First-principles data

rhombohedral perovskite AlLaO3, zinc incorporated on the aluminum sublattice (Zn_Al), most stable geometry for each charge state; DD-r2SCAN (remark: rough, as the host's stress is far from linear; not checked against measurements); Ω_rel for q = -1 with EF at the valence-band maximum 9.3 Å^3; relaxation volume of the defect with charge -1, electron chemical potential at the CBM 10.6 Å^3; linear strain dependence of the formation energy under in-plane biaxial tension on (001), defect charge -1, Fermi level pinned at the valence band edge -207 meV/%; strain coefficient of the formation energy for uniaxial stress along [100], tension positive, charge state q = -1, EF = VBM -48 meV/%
bare Rh(111), ordered monolayer of the sulfonic acid C4H10O3S (R-SO3H → RSO3* + ½ H2, R = butyl), 4.6 molecules per nm², 2 per cell; optB88-vdW on rev-vdW-DF2 geometries (remark: not checked against measurements); SAM formation energy per molecule vs the unfunctionalized surface and gas-phase precursor (negative if exothermic) -1.65 eV
bare Co(0001), Hf atom (bonded to 4 F, and to 2 Co of the surface) of intact adsorbed HfF4, coverage 1.19 per nm²; RPBE ΔSCF on r2SCAN+rVV10 geometries (remark: not checked against measurements; less sure for a transition metal in a compound); shift in Hf 4f7/2 core ionisation energy (binding energy plus adsorbate-free surface work function) relative to hafnium attached to 4 F in HfF4 gas -3.80 eV
CdTe, strontium incorporated on the cadmium sublattice (Sr_Cd); r2SCAN+rVV10; Bader charge of the Sr atom in charge state 0 1.46 e
reaction Rh(CH2CHCH2)(CO)2* → Rh(CH2CHCH)(CO)2* + H* on Si-terminated MnP-type RhSi(011) (axes b < a < c) precovered with 20.2 Rh per nm², A = 1.58 nm²; RPBE//rev-vdW-DF2 (remark: the barrier may be too high, as the path starts above the reactants' lowest state; it binds differently on the clean surface); ΔETS relative to the clean surface (gas-phase reference for both) -1.84 eV
MgO (Fm-3m), C migration by the vacancy mechanism, path: the lowest for long-range travel, on O's site, paired with a vacancy of O, charge -2; GGA-PBEsol (remark: not checked against measurements); migration energy ΔEm 4.18 eV
hydroxylated monoclinic ZrO2(-111) surface (4.5 bridging OH/nm²), surface O atom (bonded to 3 Zr, and to C of the adsorbate; 0.6 Å below the adsorbate-free surface's top heavy atom) beside intact adsorbed hexafluorobutadiene, θ = 0.75 nm⁻²; PBEsol ΔSCF on r2SCAN+rVV10 geometries (remark: its lab check passed, but had no case like this); EB(O 1s) (adsorbate-free surface E_vac = 0, calibrated to one experimental line) 536.85 eV; ΔBE(O 1s) vs. the substrate peak 2.02 eV
antipolar orthorhombic (Pbca) ZrO2 with La on 6.25% of the cation sites and compensating vacancies on 1.56% of the O sites, clamped to the polar phase's (001) plane at +1% biaxial strain, in its own lowest orientation, one quasi-random Zr30La2O63 cell; r2SCAN meta-GGA (remark: not checked against measurements); short lattice constant of the pseudocubic cell 5.041 Å; pseudocubic lattice parameter bpc, with apc ≤ bpc ≤ cpc 5.150 Å; pseudocubic long-axis length 5.370 Å